Computed values

Calculations on the gas-phase reaction between MoO₂Br₂ and CH₃OH yielding the addition product MoO(CH₃O)(OH)Br₂ with transition-state theory with Eckart tunneling on CCSD(T)//ωB97X-D3(BJ) (remark: not checked against measurements; may be far slower at low pressure; its basis overbinds saddles with such heavy atoms, so the barrier is probably too low) yield a log10 of the rate constant in cm³ molecule⁻¹ s⁻¹ (100 °C, high-pressure limit) of -24.6, a log10 of the rate constant in cm³ molecule⁻¹ s⁻¹ (200 °C, high-pressure limit) of -22.6, a log10 of the rate constant in cm³ molecule⁻¹ s⁻¹ (300 °C, high-pressure limit) of -21.2 and a log10 of the rate constant in cm³ molecule⁻¹ s⁻¹ (400 °C, high-pressure limit) of -20.2.
Calculations on the gas-phase ligand exchange Ru(EtCp)(dmpd) + AlH3 → RuH(EtCp) + AlH2(dmpd) (dmpd: 2,4-dimethylpentadienyl) with transition-state theory with Eckart tunneling on PBE0-D3(BJ)//ωB97X-D3(BJ) (remark: not checked against measurements; in ωB97M-V at 300 °C it's limited by the products' separation, so only an upper bound; one step's saddle wasn't found in DFT) yield a log10 of the rate constant in cm³ molecule⁻¹ s⁻¹ (100 °C, high-pressure limit) of -37.3, a log10 of the rate constant in cm³ molecule⁻¹ s⁻¹ (200 °C, high-pressure limit) of -30.6, a log10 of the rate constant in cm³ molecule⁻¹ s⁻¹ (300 °C, high-pressure limit) of -26.2 and a log10 of the rate constant in cm³ molecule⁻¹ s⁻¹ (400 °C, high-pressure limit) of -23.1.
Calculations on the gas-phase abstraction Co(tmeda)Cl2 + CH3 → Co(CH3N(CH3)CH2CHN(CH3)CH3)Cl2 + CH4 (tmeda: tetramethylethylenediamine) with transition-state theory with Eckart tunneling on PW6B95-D3(BJ)//ωB97X-D3(BJ) (remark: not checked against measurements; spin-contaminated) yield a log10 of the rate constant in cm³ molecule⁻¹ s⁻¹ (100 °C, high-pressure limit) of -16.9, a log10 of the rate constant in cm³ molecule⁻¹ s⁻¹ (200 °C, high-pressure limit) of -16.3, a log10 of the rate constant in cm³ molecule⁻¹ s⁻¹ (300 °C, high-pressure limit) of -15.8 and a log10 of the rate constant in cm³ molecule⁻¹ s⁻¹ (400 °C, high-pressure limit) of -15.4.
Calculations on the gas-phase oxidative addition Ir(MeCp) + CH4 → IrH(MeCp)(CH3) with transition-state theory with Eckart tunneling on PBE0-D3(BJ)//ωB97X-D3(BJ) (remark: the same calculation in ωB97M-V missed its lab check on rates; a lower saddle may exist; one step's saddle wasn't found in DFT; needs a change of spin, so may be far slower; overstated, as the saddle lies below the reactants; may be far slower at low pressure; strong spin-orbit coupling is left out) yield a log10 of the rate constant in cm³ molecule⁻¹ s⁻¹ (100 °C, singlet path, high-pressure limit) of -9.3, a log10 of the rate constant in cm³ molecule⁻¹ s⁻¹ (200 °C, singlet path, high-pressure limit) of -9.4, a log10 of the rate constant in cm³ molecule⁻¹ s⁻¹ (300 °C, singlet path, high-pressure limit) of -9.7 and a log10 of the rate constant in cm³ molecule⁻¹ s⁻¹ (400 °C, singlet path, high-pressure limit) of -10.1.
Calculations on the gas-phase formation of Nb(C₂H₅)Cl₄ and Al(C₂H₅)₂Cl from NbCl₅ and Al(C₂H₅)₃ via ligand exchange with transition-state theory with Eckart tunneling on r2SCAN-D4//ωB97X-D3(BJ) (remark: not checked against measurements; in ωB97M-V at 300 °C it's limited by collisions, so only an upper bound; overstated, as the saddle lies below the reactants) yield a log10 of the rate constant in cm³ molecule⁻¹ s⁻¹ (100 °C, high-pressure limit) of -9.6, a log10 of the rate constant in cm³ molecule⁻¹ s⁻¹ (200 °C, high-pressure limit) of -9.8, a log10 of the rate constant in cm³ molecule⁻¹ s⁻¹ (300 °C, high-pressure limit) of -10.5 and a log10 of the rate constant in cm³ molecule⁻¹ s⁻¹ (400 °C, high-pressure limit) of -11.2.
Calculations on the gas-phase formation of SiHCl₂I and AlClI₂ from SiHCl₃ and AlI₃ via ligand exchange with transition-state theory with Eckart tunneling on PW6B95-D3(BJ)//ωB97X-D3(BJ) (remark: not checked against measurements) yield a log10 of the rate constant in cm³ molecule⁻¹ s⁻¹ (100 °C, high-pressure limit) of -21.9, a log10 of the rate constant in cm³ molecule⁻¹ s⁻¹ (200 °C, high-pressure limit) of -20.5, a log10 of the rate constant in cm³ molecule⁻¹ s⁻¹ (300 °C, high-pressure limit) of -19.6 and a log10 of the rate constant in cm³ molecule⁻¹ s⁻¹ (400 °C, high-pressure limit) of -18.9.
With transition-state theory with Eckart tunneling on PBE0-D3(BJ)//ωB97X-D3(BJ), we obtain for the gas-phase protolysis SiH3N(CH3)2 + HCOOH → SiH2(N(CH3)2)(OCHO) + H2 (remark: the same calculation in ωB97M-V missed its lab check on rates) a log10 of the rate constant in cm³ molecule⁻¹ s⁻¹ (100 °C, high-pressure limit) of -25.5, a log10 of the rate constant in cm³ molecule⁻¹ s⁻¹ (200 °C, high-pressure limit) of -23.3, a log10 of the rate constant in cm³ molecule⁻¹ s⁻¹ (300 °C, high-pressure limit) of -21.9 and a log10 of the rate constant in cm³ molecule⁻¹ s⁻¹ (400 °C, high-pressure limit) of -20.8.
With transition-state theory with Eckart tunneling on ωB97M-V//ωB97X-D3(BJ), we obtain for the gas-phase abstraction Nb((CH3)3CN)(N(CH3)2)3 + H → Nb(CH3C(CH2)(CH3)N)(N(CH3)2)3 + H2 (remark: not checked against measurements) a log10 of the rate constant in cm³ molecule⁻¹ s⁻¹ (100 °C, high-pressure limit) of -16.0, a log10 of the rate constant in cm³ molecule⁻¹ s⁻¹ (200 °C, high-pressure limit) of -14.9, a log10 of the rate constant in cm³ molecule⁻¹ s⁻¹ (300 °C, high-pressure limit) of -14.0 and a log10 of the rate constant in cm³ molecule⁻¹ s⁻¹ (400 °C, high-pressure limit) of -13.4.
Calculations on the gas-phase formation of BCl₂CH₂CH₃ and Al(C₂H₅)₂Cl from BCl₃ and Al(C₂H₅)₃ via ligand exchange with transition-state theory with Eckart tunneling on r2SCAN-D4//ωB97X-D3(BJ) (remark: not checked against measurements; overstated, as the saddle lies below the reactants) yield a log10 of the rate constant in cm³ molecule⁻¹ s⁻¹ (100 °C, high-pressure limit) of -15.0, a log10 of the rate constant in cm³ molecule⁻¹ s⁻¹ (200 °C, high-pressure limit) of -15.0, a log10 of the rate constant in cm³ molecule⁻¹ s⁻¹ (300 °C, high-pressure limit) of -15.0 and a log10 of the rate constant in cm³ molecule⁻¹ s⁻¹ (400 °C, high-pressure limit) of -14.9.
With transition-state theory with Eckart tunneling on PBE0-D3(BJ)//ωB97X-D3(BJ), we obtain for the gas-phase reaction MoOF4 + C6H5OH → MoO(OC6H5)F3 + HF (second reactant: a molecular model of a phenolic hydroxyl; surface modeled: an oxidised carbon mask, or a resist) (remark: not checked against measurements) a log10 of the rate constant in cm³ molecule⁻¹ s⁻¹ (100 °C, high-pressure limit) of -17.9, a log10 of the rate constant in cm³ molecule⁻¹ s⁻¹ (200 °C, high-pressure limit) of -17.3, a log10 of the rate constant in cm³ molecule⁻¹ s⁻¹ (300 °C, high-pressure limit) of -16.9 and a log10 of the rate constant in cm³ molecule⁻¹ s⁻¹ (400 °C, high-pressure limit) of -16.6.
With transition-state theory with Eckart tunneling on r2SCAN-D4//ωB97X-D3(BJ), we obtain for the gas-phase silylation Pt(CH3)3Cp + SiH4 → Pt(SiH3)(CH3)3 + CpH (remark: not checked against measurements) a log10 of the rate constant in cm³ molecule⁻¹ s⁻¹ (100 °C, high-pressure limit) of -29.9, a log10 of the rate constant in cm³ molecule⁻¹ s⁻¹ (200 °C, high-pressure limit) of -26.7, a log10 of the rate constant in cm³ molecule⁻¹ s⁻¹ (300 °C, high-pressure limit) of -24.5 and a log10 of the rate constant in cm³ molecule⁻¹ s⁻¹ (400 °C, high-pressure limit) of -22.9.
With transition-state theory with Eckart tunneling on r2SCAN-D4//ωB97X-D3(BJ), we obtain for the gas-phase reaction CoCp2 + Si(OH)(NH2)3 → Co(OSi(NH2)3)Cp + CpH (second reactant: a molecular model of a silanol on nitride; surface modeled: silicon nitride) (remark: not checked against measurements; another of the model's groups binds in the highest saddle, which may lie too low; needs a change of spin, so may be far slower) a log10 of the rate constant in cm³ molecule⁻¹ s⁻¹ (100 °C, quartet path, high-pressure limit) of -25.7, a log10 of the rate constant in cm³ molecule⁻¹ s⁻¹ (200 °C, quartet path, high-pressure limit) of -23.4, a log10 of the rate constant in cm³ molecule⁻¹ s⁻¹ (300 °C, quartet path, high-pressure limit) of -21.9 and a log10 of the rate constant in cm³ molecule⁻¹ s⁻¹ (400 °C, quartet path, high-pressure limit) of -20.9.
With transition-state theory with Eckart tunneling on r2SCAN-D4//ωB97X-D3(BJ) (ωB97X-V for some structures), we obtain for the gas-phase reaction MoOCl4 + SiF(OH)(OSiH3)2 → Mo(OSiF(OSiH3)2)(OH)Cl4 (second reactant: a molecular model of a silanol beside a fluoride; surface modeled: silica) (remark: not checked against measurements) a log10 of the rate constant in cm³ molecule⁻¹ s⁻¹ (100 °C, high-pressure limit) of -26.5, a log10 of the rate constant in cm³ molecule⁻¹ s⁻¹ (200 °C, high-pressure limit) of -24.5, a log10 of the rate constant in cm³ molecule⁻¹ s⁻¹ (300 °C, high-pressure limit) of -23.2 and a log10 of the rate constant in cm³ molecule⁻¹ s⁻¹ (400 °C, high-pressure limit) of -22.2.
Calculations on the abstraction reaction GeCl₂ + H → GeCl + HCl in the gas phase with transition-state theory with Eckart tunneling on r2SCAN-D4//ωB97X-D3(BJ) (remark: overstated, as the saddle lies below the reactants; the pair may be trapped as a complex) yield a log10 of the rate constant in cm³ molecule⁻¹ s⁻¹ (100 °C, high-pressure limit) of -8.7, a log10 of the rate constant in cm³ molecule⁻¹ s⁻¹ (200 °C, high-pressure limit) of -8.6, a log10 of the rate constant in cm³ molecule⁻¹ s⁻¹ (300 °C, high-pressure limit) of -8.6 and a log10 of the rate constant in cm³ molecule⁻¹ s⁻¹ (400 °C, high-pressure limit) of -8.7.
With transition-state theory with Eckart tunneling on ωB97M-V//ωB97X-D3(BJ), we obtain for the gas-phase reaction between MoO₂Br₂ and Si₂H₆ yielding the addition product MoO(SiH₃O)(SiH₃)Br₂ (remark: not checked against measurements; may be far slower at low pressure) a log10 of the rate constant in cm³ molecule⁻¹ s⁻¹ (100 °C, high-pressure limit) of -34.4, a log10 of the rate constant in cm³ molecule⁻¹ s⁻¹ (200 °C, high-pressure limit) of -30.4, a log10 of the rate constant in cm³ molecule⁻¹ s⁻¹ (300 °C, high-pressure limit) of -27.7 and a log10 of the rate constant in cm³ molecule⁻¹ s⁻¹ (400 °C, high-pressure limit) of -25.8.
Calculations on the gas-phase reaction between WOF₄ and N₂H₄ yielding the addition product W(NH₂NH)(OH)F₄ with transition-state theory with Eckart tunneling on r2SCAN-D4//ωB97X-D3(BJ) (remark: not checked against measurements; may be far slower at low pressure) yield a log10 of the rate constant in cm³ molecule⁻¹ s⁻¹ (100 °C, high-pressure limit) of -17.8, a log10 of the rate constant in cm³ molecule⁻¹ s⁻¹ (200 °C, high-pressure limit) of -17.3, a log10 of the rate constant in cm³ molecule⁻¹ s⁻¹ (300 °C, high-pressure limit) of -16.9 and a log10 of the rate constant in cm³ molecule⁻¹ s⁻¹ (400 °C, high-pressure limit) of -16.6.
Calculations on the gas-phase reaction MoO2Br2 + SiH(OSiH3)3 → MoH(O)2Br + SiBr(OSiH3)3 (second reactant: a molecular model of a hydride; surface modeled: silica) with transition-state theory with Eckart tunneling on PW6B95-D3(BJ)//ωB97X-D3(BJ) (remark: not checked against measurements) yield a log10 of the rate constant in cm³ molecule⁻¹ s⁻¹ (100 °C, high-pressure limit) of -29.2, a log10 of the rate constant in cm³ molecule⁻¹ s⁻¹ (200 °C, high-pressure limit) of -26.4, a log10 of the rate constant in cm³ molecule⁻¹ s⁻¹ (300 °C, high-pressure limit) of -24.6 and a log10 of the rate constant in cm³ molecule⁻¹ s⁻¹ (400 °C, high-pressure limit) of -23.3.
Calculations on the gas-phase abstraction CuCl + SiCl3 → Cu + SiCl4 with transition-state theory with Eckart tunneling on ωB97M-V//ωB97X-D3(BJ) (remark: not checked against measurements; in ωB97M-V at 300 °C it's limited by collisions, so only an upper bound; overstated, as the saddle lies below the reactants) yield a log10 of the rate constant in cm³ molecule⁻¹ s⁻¹ (100 °C, high-pressure limit) of -9.5, a log10 of the rate constant in cm³ molecule⁻¹ s⁻¹ (200 °C, high-pressure limit) of -9.5, a log10 of the rate constant in cm³ molecule⁻¹ s⁻¹ (300 °C, high-pressure limit) of -9.5 and a log10 of the rate constant in cm³ molecule⁻¹ s⁻¹ (400 °C, high-pressure limit) of -9.7.
Calculations on the gas-phase abstraction InF3 + H → InF2 + HF with transition-state theory with Eckart tunneling on PW6B95-D3(BJ)//ωB97X-D3(BJ) (remark: overstated, as the saddle lies below the reactants) yield a log10 of the rate constant in cm³ molecule⁻¹ s⁻¹ (100 °C, high-pressure limit) of -9.8, a log10 of the rate constant in cm³ molecule⁻¹ s⁻¹ (200 °C, high-pressure limit) of -9.9, a log10 of the rate constant in cm³ molecule⁻¹ s⁻¹ (300 °C, high-pressure limit) of -9.9 and a log10 of the rate constant in cm³ molecule⁻¹ s⁻¹ (400 °C, high-pressure limit) of -9.9.
Calculations on the gas-phase reaction Si(CH3)3(OCH3) + Si(OH)2(OSiH3)2 → Si(CH3)3(OSi(OH)(OSiH3)2) + CH3OH (second reactant: a molecular model of a geminal silanol; surface modeled: silica) with transition-state theory with Eckart tunneling on r2SCAN-D4//ωB97X-D3(BJ) (remark: not checked against measurements) yield a log10 of the rate constant in cm³ molecule⁻¹ s⁻¹ (100 °C, high-pressure limit) of -30.0, a log10 of the rate constant in cm³ molecule⁻¹ s⁻¹ (200 °C, high-pressure limit) of -27.3, a log10 of the rate constant in cm³ molecule⁻¹ s⁻¹ (300 °C, high-pressure limit) of -25.5 and a log10 of the rate constant in cm³ molecule⁻¹ s⁻¹ (400 °C, high-pressure limit) of -24.2.
Calculations on the gas-phase reaction HfCpCl3 + Si(CH3)(OSiH3)3 → Hf(CH3)CpCl2 + SiCl(OSiH3)3 (second reactant: a molecular model of a methyl; surface modeled: a low-k organosilicate) with transition-state theory with Eckart tunneling on PW6B95-D3(BJ)//ωB97X-D3(BJ) (remark: not checked against measurements; another of the model's groups binds in the highest saddle, which may lie too low) yield a log10 of the rate constant in cm³ molecule⁻¹ s⁻¹ (100 °C, high-pressure limit) of -38.7, a log10 of the rate constant in cm³ molecule⁻¹ s⁻¹ (200 °C, high-pressure limit) of -34.4, a log10 of the rate constant in cm³ molecule⁻¹ s⁻¹ (300 °C, high-pressure limit) of -31.5 and a log10 of the rate constant in cm³ molecule⁻¹ s⁻¹ (400 °C, high-pressure limit) of -29.4.
With transition-state theory with Eckart tunneling on r2SCAN-D4//ωB97X-D3(BJ), we obtain for the gas-phase oxidative addition Ru(dmbd)(CO)2 + CH3OH → RuH(CH3O)(dmbd)(CO)2 (dmbd: 2,3-dimethylbutadiene) (remark: the same calculation in ωB97M-V missed its lab check on rates; part of the path wasn't followed, so the barrier may be higher; may be far slower at low pressure) a log10 of the rate constant in cm³ molecule⁻¹ s⁻¹ (100 °C, high-pressure limit) of -24.5, a log10 of the rate constant in cm³ molecule⁻¹ s⁻¹ (200 °C, high-pressure limit) of -22.5, a log10 of the rate constant in cm³ molecule⁻¹ s⁻¹ (300 °C, high-pressure limit) of -21.2 and a log10 of the rate constant in cm³ molecule⁻¹ s⁻¹ (400 °C, high-pressure limit) of -20.2.
Calculations on the gas-phase reaction RhF₆ + N₂H₄ → Rh(NH₂NH)F₅ + HF with transition-state theory with Eckart tunneling on ωB97M-V//ωB97X-D3(BJ) (remark: this method missed its lab check on rates; in ωB97M-V at 300 °C it's limited by collisions, so only an upper bound; overstated, as the saddle lies below the reactants) yield a log10 of the rate constant in cm³ molecule⁻¹ s⁻¹ (100 °C, high-pressure limit) of -9.4, a log10 of the rate constant in cm³ molecule⁻¹ s⁻¹ (200 °C, high-pressure limit) of -9.3, a log10 of the rate constant in cm³ molecule⁻¹ s⁻¹ (300 °C, high-pressure limit) of -9.3 and a log10 of the rate constant in cm³ molecule⁻¹ s⁻¹ (400 °C, high-pressure limit) of -9.3.
With transition-state theory with Eckart tunneling on CCSD(T)//ωB97X-D3(BJ), we obtain for the gas-phase insertion WF6 + SiH2 → W(SiH2F)F5 (remark: the same calculation in ωB97M-V missed its lab check on rates; may be far slower at low pressure; its basis overbinds saddles with such heavy atoms, so the barrier is probably too low) a log10 of the rate constant in cm³ molecule⁻¹ s⁻¹ (100 °C, high-pressure limit) of -15.4, a log10 of the rate constant in cm³ molecule⁻¹ s⁻¹ (200 °C, high-pressure limit) of -14.8, a log10 of the rate constant in cm³ molecule⁻¹ s⁻¹ (300 °C, high-pressure limit) of -14.3 and a log10 of the rate constant in cm³ molecule⁻¹ s⁻¹ (400 °C, high-pressure limit) of -14.0.